[r2SCAN] RbCdZrF7 (space group Cmcm): effective electron mass in the c direction = 0.63 m₀, electron effective mass along [100] = 0.63 m₀, effective electron mass in the b direction = 0.66 m₀
[r2SCAN] AgAu3Ba2Ga4 (space group #115): interband ε2 at 0.5 eV = 79, interband ε2 at 0.75 eV = 40, interband ε2 at 1 eV = 28, interband ε2 at 1.25 eV = 27, interband ε2 at 1.5 eV = 26, interband ε2 at 2 eV = 17
[r²SCAN shifted to the HSE06 gap] Ba4O12Ta2W (space group #160): RI at 589 nm (polarization ⊥ c) = 2.17, refractive index along the c axis at 589 nm = 2.08
[r²SCAN+U shifted to the HSE06 gap] K2CoV2O7 (space group P-421m): zero-frequency electronic refractive index = 1.85, high-frequency dielectric constant ε∞ = 3.41, n at 589 nm = 1.91, birefringence in the long-wavelength limit = 0.014, birefringence at 589 nm = 0.038, Abbe coefficient = 18
[r2SCAN] MoNb2Ta (space group #123): E_f = -0.07 eV atom⁻¹
[r²SCAN+rVV10] Ba8Bi5Te (space group I-4): Ba 5p orbital occupancy per atom = 6.0, DOS-weighted average of E − EF over occupied Ba 5p states = -13.44 eV, Bi 6s orbital occupancy per atom = 1.8, DOS-weighted average of E − EF over occupied Bi 6s states = -9.33 eV, Bi 6p orbital occupancy per atom = 4.8, DOS-weighted average of E − EF over occupied Bi 6p states = -0.78 eV
[r2SCAN] CaLiNp2O8 (space group #12): E_f = -2.87 eV atom⁻¹
[r2SCAN] Y2PtZn2 (space group C2/m): 450 nm reflectance = 44 %, 550 nm reflectance = 56 %, 633 nm reflectance = 59 %, 650 nm reflectance = 60 %
[r2SCAN] Ag12In5Sr2 (space group #166): 450 nm reflectance = 62 %, 550 nm reflectance = 75 %, 633 nm reflectance = 80 %, 650 nm reflectance = 80 %
[r²SCAN+U] Mn5(SO4)(OH)8 (space group P-1): shortest H–O distance = 0.96 angstrom, shortest S–O distance = 1.47 angstrom, shortest Mn–O distance = 2.10 angstrom
[r²SCAN+U+rVV10] Cl8CsFe2K (space group #12): Cs 5p orbital occupancy per atom = 6.0, occupied Cs 5p band centre relative to the VBM = -5.94 eV, K 3p orbital occupancy per atom = 6.0, occupied K 3p band centre relative to the VBM = -11.35 eV, Fe 3d orbital occupancy per atom = 5.8, occupied Fe 3d band centre relative to the VBM = -5.14 eV
[r2SCAN] In7Mg3Rh2 (space group #15): rhodium electric field gradient (Vzz) = 0.78 ×10²¹ V/m², rhodium electric field gradient (EFG) asymmetry parameter = 1
[r2SCAN] Mg8RhIn2 (space group Immm): plasma energy = 5.20 eV, rms band velocity at the Fermi level = 8.68 ×10⁵ m/s, ρλ = 16.4 ×10⁻¹⁶ Ω m², ħω_p,min = 5.13 eV, maximum plasma frequency = 5.30 eV, ρ0λ along the best axis = 15.8 ×10⁻¹⁶ Ω m²
[r2SCAN] NNbO2Sr (space group #99): strontium electric field gradient (Vzz) = 4.90 ×10²¹ V/m², strontium electric field gradient (EFG) asymmetry parameter = 0.00, modulus of the strontium nuclear quadrupole coupling e²Qq/h = 36.2 MHz, maximum strontium nuclear quadrupole resonance (NQR) frequency = 6.03 MHz, niobium electric field gradient (Vzz) = 4.73 ×10²¹ V/m², niobium electric field gradient (EFG) asymmetry parameter = 0.00
[r²SCAN+rVV10] Br4Ga2Pb (space group #65): effective electron mass in the c direction = 0.30 m₀, electron effective mass along [100] = 0.33 m₀, effective electron mass in the b direction = 0.62 m₀
[r²SCAN+rVV10] BaRhSb (space group #198): E_f = -0.89 eV atom⁻¹
[r²SCAN+rVV10] CsCuLa2Se3Te (space group #63): convex hull distance ΔE_hull = 8 meV/atom, cohesive energy Ec = 4.75 eV atom⁻¹, density = 5.52 g/cm3, DFT+SOC formation energy = -1.752 eV atom⁻¹
[r2SCAN] F2MnS2Sr2 (space group #115): Mn 3d orbital occupancy per atom = 5.4, occupied Mn 3d band centre relative to the VBM = -2.05 eV, S 3p orbital occupancy per atom = 5.3, occupied S 3p band centre relative to the VBM = -1.82 eV, F 2p orbital occupancy per atom = 5.8, occupied F 2p band centre relative to the VBM = -4.73 eV
[r2SCAN] MoZnGa2 (space group I4/mmm): Ga 4p orbital occupancy per atom = 2.4, DOS-weighted average of E − EF over occupied Ga 4p states = -4.25 eV
[r²SCAN+U] MnPO4 (space group C2/c): modulus of elasticity in shear = 62.9 GPa, tensile modulus = 153 GPa, Poisson's ratio σ = 0.22, density = 3.76 g/cm3, B = 75.2 GPa, universal anisotropy = 1.2; vs experiment: MnPO4 (purpurite, Pnma): density = 3.4 g/cm³
[r2SCAN] Bi2MnTi6 (space group #189): d(log moment)/d(log volume) = 3.50, B = 94.3 GPa
[r²SCAN+rVV10] Ba2Bi2O2S3 (space group C2/m): mean net atomic charge of Ba from Bader analysis = 1.54 e, mean net atomic charge of Bi from Bader analysis = 1.49 e, mean net atomic charge of O from Bader analysis = -1.30 e, mean net atomic charge of S from Bader analysis = -1.15 e
[r2SCAN] V7Zn (space group R-3m): V 3d orbital occupancy per atom = 4.0, DOS-weighted average of E − EF over occupied V 3d states = -1.49 eV, Zn 3d orbital occupancy per atom = 9.9, DOS-weighted average of E − EF over occupied Zn 3d states = -7.34 eV
[r2SCAN] Ba2PdAu3Ge4 (space group P-4m2): Ge 4s orbital occupancy per atom = 1.7, DOS-weighted average of E − EF over occupied Ge 4s states = -8.37 eV, Ge 4p orbital occupancy per atom = 3.1, DOS-weighted average of E − EF over occupied Ge 4p states = -2.98 eV